Calculated properties

Task: estimate the B3LYP-D4/C-PCM result for the intermediate in the aqueous cleavage of the Si-Cl bond of Si(SiH3)3-Cl (a cluster model of silicon after a halogen's etch) by acid hydrolysis with H3O⁺ (2 further explicit waters, etchant at 1 mol/L, associative path; at this point: adduct).
Answer: Si–Cl distance to the leaving group 2.799 Å, silicon–oxygen distance in the new bond 1.861 Å and angle subtended at the central atom by the added group and the leaving group 178 degrees

Task: estimate the ωB97X-D3(BJ) result for the transition state of the gas-phase silylation Mo((CH3)3CN)2Cl2 + Si2H6 → Mo((CH3)3CN)2(SiH3)Cl + SiH3Cl (singlet path).
Answer: length of the forming Si–Cl bond 2.59 Å and Si–Cl Mayer bond order (forming bond) 0.34

Q: What does ωB97X-D3(BJ) give for the transition state of the gas-phase protolysis SiCl3F + HF → SiCl2F2 + HCl (singlet path)?
A: The breaking Si–Cl bond length is 2.30 Å, the Mayer bond order of the breaking Si–Cl bond is 0.79, the breaking H–F bond length is 1.05 Å, the Mayer bond order of the breaking H–F bond is 0.62, the length of the forming Si–F bond is 1.89 Å and the Si–F Mayer bond order (forming bond) is 0.58.

Q: What does ωB97X-D3(BJ) give for the activated complex through which WH3Cl2 and SiH4 exchange ligands in the gas phase to form WH4Cl and SiH3Cl (doublet reaction channel)?
A: The length of the forming Si–Cl bond is 2.15 Å and the Si–Cl Mayer bond order (forming bond) is 0.85.